DFT results

When the gas-phase reaction AuMe(thf) → AuMe + THF (thf: tetrahydrofuran) is calculated with ωB97M-V//PBE0-D3(BJ) (remark: this method missed its lab check), the bond dissociation enthalpy at 298 K is 86.5 kJ/mol, the Gibbs energy of reaction at 298 K and 1 bar is 43 kJ/mol, the Gibbs energy of reaction at 500 K and 1 bar is 12 kJ/mol and the Gibbs energy of reaction at 700 K and 1 bar is -19 kJ/mol.

When the gas-phase reaction LaCp3(NHMe2) → LaCp3 + HNMe2 is calculated with PBE0-D3(BJ) (remark: not checked against measurements), the bond dissociation enthalpy at 298 K is 78.9 kJ/mol and the reaction entropy at 298 K and 1 bar is 165 J/(mol K).

When the gas-phase reaction AlBr3(thf) → AlBr3 + THF (thf: tetrahydrofuran) is calculated with ωB97M(2)//PBE0-D3(BJ) (remark: this method missed its lab check), the bond dissociation enthalpy at 298 K is 150.6 kJ/mol.

We ran r²SCAN-D4//PBE0-D3(BJ) on the gas-phase reaction SiH3(NSi2H6) → SiH3 + NSi2H6 (NSi2H6: disilylamido) (remark: not checked against measurements) and found that its bond dissociation enthalpy at 298 K is 419.6 kJ/mol.

When the gas-phase reaction Bi(iPr)3 → Bi(iPr)2 + iPr is calculated with ωB97M-V//PBE0-D3(BJ) (remark: not checked against measurements), the bond dissociation enthalpy at 298 K is 183.9 kJ/mol, the Gibbs energy of reaction at 298 K and 1 bar is 124 kJ/mol, the Gibbs energy of reaction at 500 K and 1 bar is 83 kJ/mol and the Gibbs energy of reaction at 700 K and 1 bar is 42 kJ/mol.

When the gas-phase reaction Mo(PF3)4 → Mo(PF3)3 + PF3 is calculated with ωB97M(2)//PBE0-D3(BJ) (remark: this method missed its lab check), the bond dissociation enthalpy at 298 K is 147.5 kJ/mol.

We ran ωB97M-V//PBE0-D3(BJ) on the gas-phase reaction AsH2(iPr) → AsH2 + iPr and found that its bond dissociation enthalpy at 298 K is 240.5 kJ/mol, its Gibbs energy of reaction at 298 K and 1 bar is 188 kJ/mol, its Gibbs energy of reaction at 500 K and 1 bar is 153 kJ/mol and its Gibbs energy of reaction at 700 K and 1 bar is 119 kJ/mol.

We ran PBE0-D3(BJ) on the gas-phase reaction ZrCp2Br2 → ZrCp2Br + Br (remark: not checked against measurements) and found that its bond dissociation enthalpy at 298 K is 355.6 kJ/mol and its reaction entropy at 298 K and 1 bar is 145 J/(mol K).